rev-vdW-DF2 gives TaBr adsorbed on Al-terminated Al₃Ta(110) precovered with 17.9 Ta per nm² (1.4 nm² surface supercell) a net adsorbate charge (Bader partitioning of the electron density) of -0.72 e, a ΔΦ (after minus before adsorption) of 0.01 eV and a highest unscaled harmonic adsorbate frequency ω_max of 135 cm-1. TASK on r2SCAN geometries gives MgZnO₂(Pmc21):Si_Mg 6.25%, 1.3×10²¹ cm⁻³ (non-SOC calculation, ordered alloy host at its undoped r2SCAN lattice constants, periodic neutral impurity array) (remark: the same calculation in HSE06 missed its lab check) a Fermi level with the valence band maximum set to zero of 4.961 eV, an optical band gap widening of 1.207 eV, an electron Drude effective mass of 0.607 m0 and an unscreened plasma frequency of 2.45 eV. r2SCAN+rVV10//rev-vdW-DF2 gives the reaction SiH₂I₂* → SiH₂I* + I* on Co/Si-terminated CoSi(100) precovered with 5.1 I per nm² (1.17 nm² surface supercell) (remark: the same calculation in rev-vdW-DF2 missed its lab check on clean surfaces' barriers; the layer rearranges into a higher form than its reference, and a lower one may exist; the search may have missed a lower arrangement of the layer; any barrier to entering the layer is left out; only an estimate, as no saddle converged; the slab's lower magnetic state isn't used) a transition-state energy referenced to the vapour-phase reactant of 0.85 eV. r2SCAN+rVV10 gives monoclinic P21/c Hf₀.₅Zr₀.₅O₂ co-doped with La (6.25%) and Ta (6.25%) on the cation sublattice (epitaxial constraint: polar phase (001), biaxial strain +2%, orientation of lowest energy for this phase, 1 SQS, Hf₁₄Zr₁₄La₂Ta₂O₆₄) an effective coordination number (ECN) of Ta of 6.2, a d_mean(Ta), bond length of 2.034 Å, an effective coordination number (ECN) of O of 3.3 and a d_mean(O), bond length of 2.134 Å. DD-PBE0 on HSE06 geometries predicts that C on Ge's site next to a vacancy of Ge in diamond-cubic Ge in Fd-3m (at the measured lattice, charge -3, spin 1/2, about Cs symmetry, nucleus: Ge with 4 Ge at 2.45 to 2.46 Å, 5.81 Å from the atom with the most spin) has a Voronoi spin population of the atom of 0.011 electrons. transition-state theory on HSE06-D3(BJ)//r2SCAN+rVV10 with a ωB97M-V cluster correction gives the reaction SiH3CH3(g) → SiH2CH3* + H* (dissociative adsorption; SiH2CH3 goes to the Ge atom and H to the Sn atom) at the two atoms of one dimer (bare Ge and bare Sn) on otherwise H-terminated Ge(001)-(2×1) (surface cell area 2.56 nm²) (remark: r2SCAN+rVV10 missed its lab check on barriers) a base-10 logarithm of the per-site rate (s⁻¹, per free site) of barrier crossing from the gas at 1 Torr and 300 °C of -3.8, a base-10 logarithm of the per-site rate (s⁻¹, per free site) of barrier crossing from the gas at 1 Torr and 400 °C of -2.9, a base-10 logarithm of the per-site rate (s⁻¹, per free site) of barrier crossing from the gas at 1 Torr and 500 °C of -2.3, a log10 k (s⁻¹) for barrier crossing from the adsorbed state, 300 °C of 2.2, a log10 k (s⁻¹) for barrier crossing from the adsorbed state, 400 °C of 3.7 and a log10 k (s⁻¹) for barrier crossing from the adsorbed state, 500 °C of 4.8. DFT (r2SCAN) gives the Y atom at the [12̄10]-axis symmetric tilt grain boundary on the (101̄2) plane of hcp Ru (site of lowest segregation energy, one solute atom per 0.69 nm²) a closest Y-Ru separation at the solute atom of 2.69 Å, a net atomic charge of the Y solute (Bader) of 1.54 e and a Voronoi volume of the Y solute of 16.5 Å³. r2SCAN+rVV10 on rescaled PBEsol geometries predicts that adsorbed B* on the (100) facet of copper in Fm3̄m (bulk-terminated stepped (9 1̄ 1) surface, step edge along [011], terrace width 11.4 Å, one B per 7.6 Å of step length, step site coordinated to 2 Cu at the foot of the step, 2 Cu on the terrace and 1 Cu at the step edge) (remark: not checked against measurements) has a relative energy ΔE with respect to the most favorable terrace site of -0.04 eV. rev-vdW-DF2 predicts that the H adatom on CO-precovered, Si-terminated Mo₃Si(110) (3.0 CO per nm²) (1.35 nm² surface supercell) has a net adsorbate charge (Bader partitioning of the electron density) of -0.38 e, a ΔΦ (after minus before adsorption) of 0.00 eV and a highest unscaled harmonic adsorbate frequency ω_max of 1227 cm-1. DFT (r2SCAN) gives an N vacancy with added 2 F near the interface of Al2SiO5 on GaN(0001) (1.5 Å into the GaN from interface 1, the Ga face, (0001), of GaN against Al2SiO5) (remark: one site in one model; the defect moves or rebonds away from this site; not checked against measurements) a binding energy (positive if bound) relative to 2 separate atoms of interstitial F 5.1 Å into the GaN (Fermi level at the CBM of GaN) of 5.04 eV. hybrid DFT (HSE06) gives Be on Ga's site next to Mg on Ga's site in wurtzite GaN in P63mc (charge -1, spin 1/2, about C1 symmetry, nucleus: Ga with 4 N at 1.94 to 1.96 Å, 1.96 Å from the atom with the most spin) a ⁶⁹Ga quadrupolar coupling constant CQ of 7.22 MHz, an EFG asymmetry parameter η of 0.78, a Voronoi spin population of the atom of -0.006 electrons, a s-projected spin magnetization within the atom's PAW sphere of -0.006 electrons, a net p-electron spin within the atom's projector augmented-wave sphere of -0.011 electrons and an integrated d spin density inside the atomic PAW sphere of 0.009 electrons. r2SCAN+rVV10 gives w-AlN:Y with Y at 8.33% of cation sites, filling adjacent (0001) cation layers successively (unstressed, Al₄₄Y₄N₄₈ simulation cell, collective (uniform) polarization switching through a layered hexagonal intermediate structure) a VTS per cation of 20.73 Å³, an axial ratio c/a of the saddle-point configuration of 1.278 and a calculated band gap (at the transition state) of 3.10 eV. rev-vdW-DF2//r2SCAN+rVV10 predicts that the reaction N (adatom) + P (top layer) → N (top layer) + P (adatom) (incorporation of an adatom) on clean (110)-oriented GaP surface (surface cell area 1.25 nm²) (remark: not checked against measurements; includes a rearrangement of the surface) has an incorporation energy, with negative values meaning that incorporation is favored of -0.25 eV. r2SCAN on HSE06 geometries predicts that the (Liᵢ + N(O)) complex in alpha-quartz silicon(IV) oxide (charge -1, spin 1/2, about C1 symmetry, nucleus: N with 2 Si at 1.62 to 1.63 Å and 1 Li at 1.89 Å, part of the defect, 4.43 Å from the atom with the most spin) (remark: this charge is never the stable one; in a test radical the isotropic part was over 25% off the all-electron value) has a ¹⁴N isotropic hyperfine coupling constant of 1.22 MHz and a dipolar hyperfine coupling T of ¹⁴N (A∥ = A_iso + 2T) of 0.10 MHz. DFT (r2SCAN) predicts that an O atom (bonded to 1 In and 2 Zn; 3.26 Å from the defect) at interstitial H (charge +1; as a hydroxyl; nearest metals Zn at 2.4 Å, In at 2.6 Å, Zn at 2.8 Å, In at 2.9 Å and In at 2.9 Å) in amorphous In-Zn oxide (In:Zn = 2:1) (remark: such values missed their lab check; a learned potential made the glass) has a C_Q (e²qQ/h) of ¹⁷O of -1.88 MHz and an EFG asymmetry parameter η of 0.76. DFT (r2SCAN) predicts that a Zn atom (with a share of the trapped electrons; neighbours O at 1.96, 2.01 and 2.04 Å; nearest metal Ga at 2.54 Å; 2.29 Å from the defect) at interstitial H (charge -1; as a hydroxyl; nearest metals Zn at 2.3 Å, Ga at 2.3 Å, Ga at 2.4 Å, Ga at 2.7 Å and Ga at 3.0 Å) in amorphous Ga-Zn oxide (Ga:Zn = 5:1) (remark: a learned potential made the glass; metals trap two of the electrons; includes a lasting rearrangement of the glass) has an additional s electron count in the atom's sphere compared with its defect-free value of 0.06. r2SCAN with semicore states predicts that a Zn atom (bonded to 4 O at 1.83 to 2.34 Å) in amorphous multicomponent oxide with In, Ga and Zn cations in a mole ratio of 1:1:2 (pristine, quenched model 7) (remark: such values missed their lab check; a learned potential made the glass) has a ⁶⁷Zn quadrupole coupling constant (C_Q) of 42.9 MHz. HSE06 on r2SCAN geometries predicts that an In atom (bonded to 5 O; 3.59 Å from the defect) at interstitial H (charge +1; as a hydroxyl; nearest metals Zn at 2.4 Å, Ga at 2.5 Å, Zn at 2.5 Å, In at 2.9 Å and In at 3.1 Å) in amorphous multicomponent oxide with In, Ga and Zn cations in a mole ratio of 3:2:1 (remark: such values missed their lab check, which had only other elements; a learned potential made the glass) has a ¹¹⁵In quadrupolar coupling constant C_Q of 300 MHz. harmonic transition-state theory on rev-vdW-DF2 predicts that the dissociation step *Mo(CH₂CHCH₂)₄ → *Mo(CH₂CHCH₂)₃ + *CH₂CHCH₂ on H/Mo(110) with 11.4 H atoms per nm² already on the surface (1.75 nm² surface supercell) (remark: this method missed its lab check on clean surfaces' barriers; may be too fast, as any rise to the separated fragments isn't counted) has a log₁₀ of the forward rate constant kf (s⁻¹) at 200 °C of 1.2, a log₁₀ of the forward rate constant kf (s⁻¹) at 300 °C of 3.3 and a log₁₀ of the forward rate constant kf (s⁻¹) at 400 °C of 4.8. LAK on r2SCAN geometries predicts that 2H-CdS (P6₃mc) with I substituting for 2.78% of the S, 5.5×10²⁰ cm⁻³ (periodic impurity array (q = 0), undoped r2SCAN+rVV10 latt. params., w/o SOC) (remark: not checked against measurements) has an rms electron–defect scattering matrix element of the dopant multiplied by supercell volume Ω, for q = 0.47 Å⁻¹ at 0.85 eV from the conduction band edge of 41 eV Å³. DFT (PBEsol) gives one adsorbed nickel atom at a step with a triangular microfacet (B type) on the (111) surface of aluminum (remark: the same calculation in r2SCAN+rVV10 missed its lab check on barriers; the adatom is metastable, as it's lower once it enters or rearranges the surface) a terrace migration energy for hopping, upper terrace of 0.163 eV, an energy barrier for hops parallel to the step, at its lower edge of 0.552 eV, a descent saddle-point energy for the hop mechanism, relative to the upper-edge adsorption site of 0.433 eV, an Ehrlich–Schwöbel barrier via hopping (saddle-point energy at the step minus that on the terrace) of 0.371 eV, a step-descent barrier by exchange, from the upper step edge of 0.007 eV and a ΔEES for the exchange mechanism, ETS(descent) − ETS(terrace) of -0.055 eV. RPBE on r2SCAN geometries gives vacancy-mediated migration of hafnium in zirconium disilicide in Cmcm (replacing Zr, paired with a vacancy on the Zr sublattice, axis lengths c < a < b) (remark: not checked against measurements) a vacancy–solute binding energy, positive for attraction of 0.03 eV. PBEsol on r2SCAN geometries predicts that Ca solute in tungsten mononitride in Pm3̄m (chemical potentials bounded by the elemental phases or spontaneous vacancy formation, competing compounds not considered) (remark: not checked against measurements) has an equilibrium interstitial diffusion activation energy Q in the W-rich limit, measured from its lowest-energy site of 6.80 eV and an equilibrium interstitial diffusion activation energy Q in the N-rich limit, measured from its lowest-energy site of 6.80 eV. hybrid DFT (HSE06) gives a Bi(As) center in monoclinic diarsenic tritelluride (4i Wyckoff site, 3 Te neighbours, mean distance 2.67 Å) a distance between Bi and its nearest neighbor Te in the 0 charge state of 2.87 Å and an off-center displacement of Bi (charge state 0) of 0.34 Å.